First-principles data

Within HSE06-D3(BJ)//r2SCAN+rVV10, the reaction C4H11O3Si* + H* → C4H10 + H2O3Si* at a full inhibitor layer of butyltrihydroxysilane (bound by Si(nBu)(OH)3 + OH* → SiC4H11O3* + H2O; 4.2 per nm²) on a-HfO2 slab with 6.7 surface OH per nm² (1.19 nm² cell) (remark: r2SCAN+rVV10 missed its lab check on layers' densities and losses; a higher saddle may lie on the way; one patch of a glass that a learned potential made; other bonds change too) is found to have an activation energy E_a of 3.12 eV.

Within ωB97M-V//r2SCAN+rVV10, the reaction Si-H* + Ru(PhEt)(Et-chd) → Si-Ru(PhEt)(Et-chd·H)* (Ru(PhEt)(Et-chd) = (1-ethyl-1,4-cyclohexadiene)(ethylbenzene)ruthenium) on α-cristobalite SiO2(101) with 4.9 Si-H per nm² (1.63 nm² cell) (remark: r2SCAN+rVV10 missed its lab check on barriers; a lower path may exist) is found to have an energy barrier with respect to the adsorbed state of 1.88 eV and a saddle-point energy relative to the isolated reactants of 1.12 eV.

MoCl5 adsorbed on a full inhibitor layer of benzoic acid (bound by PhCOOH → C7H5O2* + ½ H2; 5.6 per nm²), less one molecule per cell, on TiN (100), bare (1.78 nm² cell) was studied in r2SCAN+rVV10 (remark: not checked against measurements; the adsorbed precursor is ionized, so this holds only at about one per cell), where its adsorption energy for molecular (undissociated) adsorption, negative if favorable equals -2.07 eV.